HSE06 hybrid DFT run on K2Na2IrO4(10-2) (P2_1/c), K termination above Na, from the bulk band edges finished: ionization energy = 2.9 eV
HSE06 hybrid DFT run on WMoSe4(0001) (P-6m2), Se termination above Mo, from the bulk band edges finished: ionization energy = 5.2 eV
HSE06 hybrid DFT run on Ca5Sn2As6(110) (Pbam), Ca termination above As, Ca and SnAs2, from the bulk band edges finished: ionization energy = 2.3 eV
r²SCAN+rVV10 run on chalcopyrite ZnGeSb2 (I-42d), (101) surface, ending in half a plane of Sb over Zn, Sb and Ge, from the bulk band edges finished: ionization energy = 4.2 eV
HSE06 hybrid DFT run on Ba2BiAlS5(100) (Pnma), S termination above Bi, from the bulk band edges finished: ionization energy = 6.5 eV
r2SCAN meta-GGA run on HoWB4(100) (Pbam), B (out of HoWB) termination above B, HoW (out of HoWB) and B, from the bulk band edges (remark: 4f levels left out) finished: ionization energy = 4.5 eV
HSE06 hybrid DFT run on Li2SnF6 (P42/mnm), (001) surface, ending in LiF2 over SnF2, from the bulk band edges finished: ionization energy = 10.3 eV
HSE06 hybrid DFT run on Ba2B2O5(100) (P2_1/c), O termination above Ba and O, from the bulk band edges finished: ionization energy = 5.2 eV
r2SCAN meta-GGA run on CaB2O4(101) (Pbcn), a half layer of O termination above BO, O, BO, 2 Ca, BO, O, BO and 2 O, from the bulk band edges finished: ionization energy = 7.3 eV
HSE06 hybrid DFT run on In6IrO12 (R-3), (10-11) surface, ending in InO2 over In, from the bulk band edges finished: ionization energy = 7.4 eV
HSE06 hybrid DFT run on NdSF(100) (P4/nmm), a half layer of NdSF termination above NdSF, from the bulk band edges (remark: 4f levels left out) finished: ionization energy = 6.1 eV
HSE06 hybrid DFT run on monoclinic BiScO3(110), a half layer of Sc termination above O, from the bulk band edges finished: ionization energy = 5.8 eV